With ωB97M-V/SMD//B3LYP-D4, we obtain for the aqueous cleavage of the In-O bond of InF2(H2O)-OIn(OH)2(H2O) (a cluster model of In2O3) by water (3 further explicit waters, in pure water, hydrolysis) (remark: this method missed its lab check; the change with temperature is unreliable; the metal has fewer neighbors than in many solids, so may react far more easily than its film; the metal may hold too few waters; ωB97M-V's barriers on metals are below measured ones; forms with a further bridge, which can be much lower, were left out) a Gibbs free energy barrier at 80 °C (largest rise from the reactants or any preceding minimum) of 53.4 kJ/mol, a common logarithm of the transition-state theory (TST) rate per bond per second in pure water at 80 °C of 5.0, a Gibbs free energy barrier at 160 °C (largest rise from the reactants or any preceding minimum) of 54.9 kJ/mol and a common logarithm of the transition-state theory (TST) rate per bond per second in pure water at 160 °C of 6.3.
Calculations on the aqueous-phase oxidation of the silicon–germanium bond in Si(GeH3)(OH)2-GeH3 (a model cluster for SiGe) using H2O2 as the oxidant along with HF (3 more explicit waters, c(etchant) = 1 mol/L, etchant preassembled, oxidation in multiple steps) with ωB97M-V/SMD//B3LYP-D4 (remark: this method missed its lab check; the change with temperature is unreliable; ωB97M-V's barriers for Ge and SiGe are far above those from measured etch rates) yield a Gibbs free energy barrier at 80 °C (largest rise from the reactants or any preceding minimum) of 102.4 kJ/mol and a decadic logarithm of the Eyring–Polanyi rate per bond in s⁻¹ at 80 °C with the pre-formed etchant complex at 1 mol dm⁻³ of -2.3.